optB88-vdW gives ruthenium replacing iridium (Ru$_\text{Ir}$) in Ca$_2$IrCuN [P4/mmm, no. 123] (1 out of 6) (remark: doubtful: it includes the strain energy of another functional's geometry) a substitutional energy of 0.61 eV.
r²SCAN gives vanadium replacing chromium in silver dichromate [C2/m, no. 12] (1 out of 6) (remark: doubtful) a substitutional energy of -1.21 eV.
SevenNet-l3i5 (machine-learned potential) predicts that platinum replacing palladium (Pt$_\text{Pd}$) (site 3 of 3) in Sr$_2$Pd$_4$Ge$_3$Si [P$\bar{4}$m2, no. 115] (1 out of 16) has a substitutional energy of -0.51 eV.
r²SCAN predicts that boron replacing oxygen (B$_\text{O}$) (site 1 of 2) in 6H-BaFeO$_3$ [P6$_3$/mmc, no. 194] (1 out of 18) (remark: doubtful) has a substitutional energy of 1.37 eV.
PET-OMat-S (machine-learned potential) predicts that chlorine replacing sulfur (Cl$_\text{S}$) in Lu$_2$S$_2$Te [Immm, no. 71] (1 out of 10) has a substitutional energy of 0.35 eV.
r²SCAN predicts that Ag substituting for Ti in TiNb2C2 [C2/c] (1 in 6) has a substitutional energy of 4.29 eV.
r²SCAN predicts that Sb substituting for Si (site 1 of 2) in CuInSi2O6 [R3] (1 in 8) (remark: doubtful: two programs disagree under PBEsol) has a substitutional energy of 5.80 eV.
TM gives Ag substituting for Pd (next to 4 Au and 8 Pd) in Pd5Au2Cu [I4/mmm] (1 in 20) (remark: doubtful: it includes the strain energy of another functional's geometry) a substitutional energy of 0.03 eV.
r²SCAN gives germanium replacing gallium (Ge$_\text{Ga}$) in MAX-phase V$_2$GaC (1 out of 8) a substitutional energy of 0.14 eV.
PBEsol predicts that Ge substituting for Al in AlB2 [P6/mmm] (1 in 8) has a substitutional energy of 2.22 eV.
vdW-DF3-opt2 gives aluminum replacing germanium (Al$_\text{Ge}$) (next to 3 Ge and 1 Sn) in Sn$_7$Ge$_4$Si$_3$ [Cm, no. 8] (1 out of 12) (remark: doubtful: it includes the strain energy of another functional's geometry) a substitutional energy of -0.12 eV.
LDA predicts that tin replacing aluminum (Sn$_\text{Al}$) in Y$_3$AlC$_3$ [Pmma, no. 51] (1 out of 4) (remark: doubtful: it includes the strain energy of another functional's geometry) has a substitutional energy of -0.23 eV.
r²SCAN predicts that barium replacing rubidium (Ba$_\text{Rb}$) in CsRbOsO$_4$ [I$\bar{4}$, no. 82] (1 out of 4) (remark: doubtful) has a substitutional energy of -1.65 eV.
r²SCAN predicts that gold replacing molybdenum (Au$_\text{Mo}$) in dimolybdenum carbide [P$\bar{3}$1m, no. 162] (1 out of 18) (remark: doubtful) has a substitutional energy of 2.55 eV.
r²SCAN predicts that Pb substituting for Ca in Ca2SnO4 [Pbam] (1 in 8) has a substitutional energy of 4.89 eV.
r2SCAN+SOC gives zinc replacing magnesium (Zn$_\text{Mg}$) in MgRh$_3$B [C2, no. 5] (1 out of 6) (remark: doubtful: it includes the strain energy of another functional's geometry) a substitutional energy of 0.63 eV.
PBEsol gives In substituting for Zn in LaPd4ZnAl2 [R-3m] (1 in 4) a substitutional energy of 0.66 eV.
optB88-vdW gives silicon replacing oxygen (Si$_\text{O}$) (next to 2 Mg and 2 Ti) in karrooite (magnesium dititanate) (1 out of 30) (remark: doubtful: it includes the strain energy of another functional's geometry) a substitutional energy of 10.65 eV.
MACE-MPA-0 (machine-learned potential) predicts that Si substituting for Ga (site 3 of 3) in Ga3Al4N7 [Cm] (1 in 6) has a substitutional energy of -1.03 eV.
MS0 gives bromine replacing selenium (Br$_\text{Se}$) (site 5 of 7) in Hf$_3$ZrSe$_7$Te [P3m1, no. 156] (1 out of 21) (remark: doubtful: it includes the strain energy of another functional's geometry) a substitutional energy of 0.10 eV.
HSE06 predicts that hafnium replacing zirconium (Hf$_\text{Zr}$) in ZrNbV$_4$ [F$\bar{4}$3m, no. 216] (1 out of 4) (remark: doubtful: it includes the strain energy of another functional's geometry) has a substitutional energy of -0.16 eV.
r2SCAN+D3(BJ) predicts that copper replacing silver (Cu$_\text{Ag}$) (3-fold site) in Ag$_4$TeO$_4$S [P2$_1$3, no. 198] (1 out of 16) has a substitutional energy of 0.36 eV.
r²SCAN predicts that indium replacing vanadium (In$_\text{V}$) in zircon-type lutetium orthovanadate [I4$_1$/amd, no. 141] (1 out of 6) has a substitutional energy of 9.82 eV.
PBEsol gives indium replacing germanium (In$_\text{Ge}$) (site 1 of 3) in ordered Sn$_{0.1875}$Ge$_{0.1875}$Si$_{0.625}$ [Cm, no. 8] (1 out of 6) a substitutional energy of 0.75 eV.